formula, system, method, remark, log10 of the uptake rate on Si3N4 over that on SiO2 (150 °C), log10 of the uptake rate on Si3N4 over that on SiO2 (250 °C), log10 of the uptake rate on Si3N4 over that on SiO2 (350 °C)
"a-Si3N4 (4.3 NH2/nm², 4.3 NH/nm²) vs. a-SiO2 (4.1 OH/nm²)", "initial uptake of HfI4 with no inhibitor, 10 Pa precursor partial pressure", transition-state theory on optB88-vdW//r²SCAN+rVV10 (no better than guessing on published processes), "r2SCAN+rVV10 missed its lab check on sticking probabilities; first steps on ideal surfaces, not a film's selectivity; one patch of a glass that a learned potential made; the reference surface relaxed to a lower form; the slab has a lower form; this approach missed its lab check on selectivity; uptake on Si3N4 may be too high", 0.0, 0.0, 0.0